With HSE06 ΔSCF on r2SCAN+rVV10 geometries, we obtain for a Cl atom (in AlCl2; bonded to Al; accepting 2 H bonds from O) of the adsorbed product of the step O-H* + AlCl3 → O-AlCl2* + HCl on am-HfO2 with a surface OH concentration of 6.7 per nm² (at a coverage of 0.84/nm²) (remark: its lab check passed, but had no case like this; one small patch, and a learned potential made the glass; the product may have lower forms) a Cl 2p3/2 binding energy (referenced to the vacuum level of the adsorbate-free surface, calibrated to one measured line) of 203.62 eV.